Nb (space group Im-3m), vacancy-mediated Be diffusion, substitutional on the Nb site, paired with V_Nb / PBEsol on r2SCAN geometries (remark: not checked against measurements) / 3D migration barrier: 0.95 eV / highest saddle-point energy for solute jumps, relative to the most stable solute–vacancy pair: 0.95 eV / vacancy–solute binding energy, positive for attraction: 0.41 eV
aqueous-phase hydrolysis of the Si-O linkage by H3O⁺ in the Si(OH)3-OSiH3 cluster representing SiO2, 1 M etchant, 4 more waters treated explicitly, associative channel / LC-ωPBE-D3(BJ)/SMD//B3LYP-D4 (remark: this method missed its lab check; the change with temperature is unreliable; probably too high, as the hydronium must stay beside the bond) / log10 k (Eyring, per bond, k in s⁻¹, 80 °C, 1 M etchant): -1.1 / log10 k (Eyring, per bond, k in s⁻¹, 160 °C, 1 M etchant): -0.5
Rh (space group Fm-3m), substitutional Sb on the Rh site at the 1/2⟨110⟩ edge dislocation, b = 1/2⟨110⟩, ξ ∥ ⟨112⟩, (111) glide plane, defect repeated periodically every 9.3 Å along the line / GGA-PBEsol / d_NN(Sb) at the dislocation core: 2.65 Å / Loewdin partial charge of the antimony atom at the dislocation core: 0.12 e / lowest-energy site to core center distance: 3.4 Å / percentage excess in Voronoi volume at its preferred site in the pristine core: 4.5 %
HfO2 (space group Pca21), interstitial Co, in the growth that favours it most, with chemical potentials relative to the elements of 0 eV for Co / r2SCAN with HSE06 band edges (remark: a lower state may be missing; not checked against measurements) / defect formation energy of the -2 charge state for E_F at the valence band edge: 14.33 eV
an extra Be atom in amorphous Ni60Nb40, relaxed from the largest voids, mean over sites / r²SCAN (remark: a learned potential made the glass) / Be magnetic moment at the energy minimum: 0 Bohr magnetons / separation of the beryllium atom from its closest neighbor in the relaxed state: 2.10 Å
SiH2I2* → SiHI2* + H* step on Si-terminated NbSi2(10-12) at a N(CH3)2 precoverage of 3.9 nm⁻², A = 1.53 nm² / harmonic transition-state theory on rev-vdW-DF2 (remark: this method missed its lab check on clean surfaces' barriers; the surface itself rearranges; a bond is so stretched that an adsorbate may be little more than its pieces; the layer rearranges into a higher form than its reference, and a lower one may exist; an adsorbed state may be short-lived; only an estimate, as no saddle converged) / log10 of the site-normalized backward rate constant in s⁻¹ at unit coverages, 300 °C: 2.4
amorphous In-Ga-O with In:Ga = 2:1, Ga atom (bonded to 4 O; 3.65 Å from the defect) at an O vacancy (charge 0; the missing O was bonded to 3 In; nearest metals In at 1.7 Å, In at 2.0 Å, In at 2.2 Å, In at 3.2 Å and In at 3.3 Å) / LAK on r2SCAN geometries (remark: such values missed their lab check; a learned potential made the glass) / gallium-71 quadrupolar coupling C_Q: 10.3 MHz
initially bare β-Si3N4(10-10), then modified (2 N replaced by 3 O: 6.0 per nm²), recoil ejection of SiO3 from the surface, kick along the outward normal to the group SiO3 as a whole with ligands that it shared with its neighbours, which has 1 Si-O and 3 O-Si bonds to the surface and whose Si lies 2.42 Å below the highest atom, 1.32 nm² cell at 0 K, one trajectory after a recoil of 29.67 eV, the departing fragment being the kicked atoms with any ligands that hung on them, less any that have broken away / r2SCAN molecular dynamics / KE_⊥ of the departing fragment at 78.81 fs: 0.59 eV / KE_⊥ of the departing fragment at 117.92 fs: 1.05 eV / KE_⊥ of the departing fragment at 119.51 fs: 1.09 eV / KE_⊥ of the departing fragment at 127.41 fs: 1.12 eV / KE_⊥ of the departing fragment at 164.07 fs: 0.39 eV
near-interface Si dangling bond with three O back-bonds at SiO2/Si-strained Si0.75Ge0.25(110), 4.3 Å into the amorphous SiO2 from interface 2, total charge 0, reaction: Si• + H2S → Si-SH + H / r²SCAN (remark: one path at one site in one model; the bonds that change differ from those named; an end point may not be fully relaxed; may include a change elsewhere in the stack; only one step of a longer route, starting from an intermediate; the reactants have a lower arrangement; only H's modes are counted, with one too many at the saddle; not checked against measurements) / ZPE correction to the forward barrier (H): -0.112 eV / ZPE correction to E_a,fwd with D in place of H: -0.080 eV / ΔE_ZPE,rev (H): 0.095 eV / zero-point contribution to the barrier of the back reaction with deuterium: 0.068 eV / ZPE correction to the reaction energy (H): -0.208 eV / zero-point energy correction to the reaction energy, with deuterium: -0.147 eV
one Ti atom on a suspended 1H-MoS2 monolayer having a single upper-face S vacancy, with 4% biaxial tensile strain, landing site when arriving from above / r2SCAN+rVV10 (remark: this method missed its lab check) / z − z_mid, with z_mid the mid-plane of the sheet: 1.78 Å
amorphous hydrogenated silicon carbide (a-SiC:H) containing 42 at.% hydrogen (Si40C44H60 model), reaction Si-C + HCl → Si-Cl + H-C of one molecule with one Si-C bond, at one 1.89 Å bond picked for a low product, with the attacked Si bonded to 4 C, and the leaving C to 1 H and 3 Si at angles of 84°, 113° and 116° to the bond, with the molecule beside it, before it reacts / r2SCAN+rVV10 (remark: the glass is a bond-switching model) / interatomic distance from the attacked Si center to the leaving-group C: 1.89 Å / d(Si–Cl) between the attacked atom and the Cl from the molecule: 5.85 Å / r(Cl_mol···H_transferred): 1.32 Å / leaving C–transferred H separation: 7.05 Å
monoclinic Ga2O3, Be at the Ga position next to Hf at the Ga position, charge +1, spin 1/2, on the Ga site with 4 O at a mean 1.84 Å and the Ga site with 6 O at a mean 2.00 Å, about C1 symmetry, nucleus: Ga with 6 O at 1.92 to 2.11 Å, 2.11 Å from the atom with the most spin / DD-PBE0 on HSE06 geometries / ⁶⁹Ga quadrupolar coupling constant C_Q: 22.3 MHz / local spin population from Voronoi analysis: -0.006 electrons
rupture of the Si–N linkage of Si(NH2)2(OH)-NH2, a molecular model of silicon nitride, by HF together with H3PO4 in aqueous medium, with 3 extra water molecules treated explicitly, 1 mol L⁻¹ preassembled etchant, via an associative pathway / ωB97M-V/SMD//B3LYP-D4 (remark: this method missed its lab check; the change with temperature is unreliable; ωB97M-V's Si-N barriers are far below those from measured etch rates) / largest free energy barrier at 80 °C measured from the reactants or any preceding on- or off-pathway minimum: 42.7 kJ mol⁻¹ / decadic logarithm of the Eyring–Polanyi rate per bond in s⁻¹ at 80 °C with the pre-formed etchant complex at 1 mol dm⁻³: 6.5 / largest free energy barrier at 160 °C measured from the reactants or any preceding on- or off-pathway minimum: 42.7 kJ mol⁻¹ / decadic logarithm of the Eyring–Polanyi rate per bond in s⁻¹ at 160 °C with the pre-formed etchant complex at 1 mol dm⁻³: 7.8
gas-phase dissociation InCp3⁻ (rearranged) → InCp2 + Cp⁻ / ωB97M-V//ωB97X-D3(BJ) (remark: not checked against measurements) / dissociation energy at 0 K: 1.64 eV
the aqueous cleavage of the Si-O bond of Si(OH)3-OZr(OH)3 (a cluster model of a silicate of Zr) by water (helped by H3PO4), 3 further explicit waters, etchant at 1 mol/L, associative path / r2SCAN-D4/SMD//B3LYP-D4 (remark: this method missed its lab check; the change with temperature is unreliable; the metal has fewer neighbors than in many solids, so may react far more easily than its film; the metal may hold too few waters; forms with a further bridge, which can be much lower, were left out) / log10 k (Eyring, per bond, k in s⁻¹, 80 °C, 1 M etchant): 1.0 / log10 k (Eyring, per bond, k in s⁻¹, 160 °C, 1 M etchant): 3.1
INT2 for Ge–O cleavage by HCl in the GeO2 cluster model Ge(OGeH3)2(OH)-OGeH3 in aqueous solution, 3 further explicit waters, etchant at 1 mol/L, its parts already together, associative path; at this point: adduct / ωB97M-V/SMD//B3LYP-D4 / Wiberg bond order (WBO) of the germanium–oxygen bond to the leaving group: 0.41 / IAO net charge q(Ge) of the central atom: 1.59 e / IAO charge on the leaving O: -0.78 e / Wiberg index of the Ge–Cl bond just formed: 0.59
unfunctionalized GaN(10-10), ordered monolayer of the phosphonic acid C11H23O3P (R-PO(OH)2 → RPO3H* + H*, R = undec-10-enyl, H* on a surface anion) / optB88-vdW on rev-vdW-DF2 geometries (remark: not checked against measurements; a small difference, which magnifies errors; at one density or more, protons moved, so the layer isn't quite the equation's product) / incremental reaction energy per added molecule (2.43 → 3.04 nm⁻², negative if exothermic): -6.3 eV / incremental reaction energy per added molecule (3.04 → 4.06 nm⁻², negative if exothermic): -3.4 eV
bare (111) slab of bixbyite-phase In2O3, F atom (in F3Si; bonded to Si; one of 3 alike) of reacted SiF4 (split into F3Si (on O) and F (on In)), 0.56 nm⁻² coverage / PBEsol ΔSCF on r2SCAN+rVV10 geometries (remark: its lab check passed, but had no case like this; other products may be lower) / BE(F 1s) relative to E_vac of the surface prior to adsorption (single-line experimental calibration): 692.13 eV
reaction SiN(CH3)2* → N(CH3)2* + Si* on Ru/Si-terminated CsCl-type RuSi(110) precovered with 6.2 C per nm², A = 0.97 nm² / harmonic transition-state theory on RPBE//rev-vdW-DF2 (remark: the surface itself rearranges; the saddle has no imaginary mode on a rigid slab; the layer rearranges into a higher form than its reference, and a lower one may exist; may include a further rebuilding of the surface; the barrier may be too low, as DFT didn't follow the whole path; the saddle is mainly another motion than the bond's breaking) / log10 of the site-normalized backward rate constant in s⁻¹ at unit coverages, 300 °C: 1.5
a-InGaZnO4 terminated by OH at an areal density of 6.9 nm⁻², band of the O-H stretch of OH bonded to two Zn (one mode per cell) at the reacting site after the step O-H* + O-SiH2(NEt2)* → (O)2SiH2* + HNEt2 (earlier: SiH2(NEt2)2 binds at O-H and loses NEt2 as HNEt2), simulation cell of 1.2 nm² / r2SCAN+rVV10 (remark: one small patch, and a learned potential made the glass; the product may have lower forms) / avg. bond length (stretching bonds): 0.964 Å / longitudinal Cartesian force constant between the bonded atoms: 49.0 eV/Å²
interstitial O atom in the vicinity of the a-HfO2/a-InGaZnO4 interface, 5.9 Å from interface 2 on the amorphous InGaZnO4 side, bonds to 1 In, 1 O, 1 Zn in charge state 0 and to 1 Ga, 1 In, 1 Zn in charge state -2 / HISS (remark: one site in one model; shallow levels aren't counted; its depth differs with its charge) / stable defect charge at E_F − E_V = 0, with E_V that of a-InGaZnO4: 0.00 e / stable charge q with the Fermi energy at the amorphous InGaZnO4 conduction-band edge: -2 e
bixbyite Y2O3, Ca at the Y position next to Si at the Y position, -1 charge state, spin-1/2, at Y sites with 6 and 6 O neighbors at average distances of 2.28 and 2.28 Å respectively, near-C1 symmetry / HSE (remark: this charge is never the stable one) / integrated spin density summed over all Ca sites: 0.00 electrons / integrated spin density summed over all O sites: 0.38 electrons / integrated spin density summed over all Si sites: 0.01 electrons / integrated spin density summed over all Y sites: 0.62 electrons
amorphous In-Ga-Zn oxide (In:Ga:Zn = 1:3:6), Zn atom (bonded to 5 O; 3.84 Å from the defect) at an O vacancy with one H 2.3 Å away (charge -1; as H on metal; the missing O was bonded to 1 Ga and 3 Zn; the metals nearest to the vacant site are Ga at 1.5 Å, Zn at 1.7 Å, Zn at 1.7 Å, Zn at 2.6 Å and In at 3.4 Å) / r²SCAN (remark: such values missed their lab check; a learned potential made the glass; metals trap two of the electrons, and in HSE06 such forms are almost never as stable as charge +1) / ⁶⁷Zn C_Q: -6.9 MHz / EFG asymmetry parameter η: 0.41
C dangling bond (backed by three C, a C on a Si site of the top layer) with Sb in place of the C near the interface of SiO2 on the polar faces of 4H-SiC (model 4), distance from interface 1 1.1 Å, within 4H-SiC, (0001) Si-face in contact with SiO2 / HISS (remark: one site in one model; one charge is only metastable; the same calculation in HSE06 missed its lab check) / (+2/+1) charge transition level above the VBM of 4H-SiC: -0.70 eV
TS2 for Sc–O cleavage in Sc(OH)F(H2O)-OSc(OH)2(H2O) (Sc2O3 cluster model) by HF + H3O⁺ in water, 3 further explicit waters, etchant at 1 mol/L, its parts already together, a path on which the metal first binds the new group; at this point: Sc-O breaks / ωB97M-V/SMD//B3LYP-D4 / Wiberg bond order (WBO) of the scandium–oxygen bond to the leaving group: 0.10
one Ga adatom on free-standing monolayer 1H-MoS2 with three vacant S columns around one ring, at the minimum-energy position / r2SCAN+rVV10 / perpendicular distance from the mid-plane of the sheet: 1.34 Å / Bader partial charge of gallium: 0.11 e / Hirshfeld spin population of Ga, N↑ − N↓: 0.02 Bohr magnetons / net spin moment: 1 Bohr magnetons / closest Ga–Mo distance: 2.52 Å
sapphire (Al2O3), Ga at the Al position next to N at the O position, charge +2, C1 symmetry, atom: the defect's N, with 1 O and 3 Al as neighbours / r²SCAN / Einstein frequency along the stiffest axis (all other atoms fixed): 700 1/cm / Einstein wavenumber along the intermediate principal axis (all other atoms fixed): 586 1/cm / ν̃_E (softest axis, all other atoms fixed): 430 1/cm
alpha-cristobalite SiO2 (101) surface carrying 4.9 × 10¹⁴ single silanols/cm², band of the rock of CH3 bonded to Si (mixed with the antisymmetric Si-C stretch of CH3 bonded to Si; the 2nd highest in wavenumber of 3 such; 2 modes per cell) at the reacting site before the step O-SiMe3* + GaMe3 → O-GaMe2* + SiMe4 (earlier: SiMe3(NMe2) binds at O-H and loses NMe2 as HNMe2), simulation cell of 1.6 nm² / GGA-PBEsol (remark: not checked against measurements; rough, from few k-points) / absolute IR intensity A per cell (E ∥ surface, both directions summed): 97 km/mol
rhombohedral LaAlO3 (space group R-3c), Cu at the Al position, spin state with total moment 1 μB for defect charge -1 and 0 μB for defect charge -2 / DD-r2SCAN (remark: such values missed their lab check) / photoluminescence linewidth at 0 K for recombination of a valence-band hole with the defect in charge state -2: 0.56 eV
Al(Me-amd)(CH3) adsorbed on Al/Cu-terminated η2-CuAl(001) (axes b < c < a), Me-amd: N,N'-dimethylacetamidinate / optB88-vdW//rev-vdW-DF2 (remark: the same calculation in rev-vdW-DF2 missed its lab check) / formation energy relative to Al(s), CH4(g), NH3(g) and H2(g): 1.51 eV
a free-standing (111) film of 6 cation layers cut from polar orthorhombic (Pca21) Hf0.5Zr0.5O2, polar axis c, Hf and Zr in alternate planes, with 1 × (OH⁻ added on the positive face and H⁺ added on the negative face), doped with 2 La for Hf and 1 O vacancy per 45 Å² cell, dopants in the outermost cation layer at the polarization's positive face / LDA on r2SCAN+rVV10 geometries (remark: not checked against measurements) / solution energy E_sol of La from hexagonal La2O3, with release of monoclinic HfO2: -1.204 eV per La
amorphous Ga-Zn-O with Ga:Zn = 5:1, Zn atom (neighbours O at 1.88, 1.91 and 2.03 Å; nearest metal Ga at 3.14 Å; 2.59 Å from the defect) at an O vacancy (charge +2; the missing O was bonded to 2 Ga and 1 Zn; nearest metals Ga at 2.1 Å, Ga at 2.5 Å, Zn at 2.6 Å, Ga at 2.9 Å and Ga at 3.3 Å) / HSE06 on r2SCAN geometries (remark: such values missed their lab check; a learned potential made the glass; includes a lasting rearrangement of the glass) / ⁶⁷Zn C_Q: 42.9 MHz / EFG asymmetry parameter η: 0.73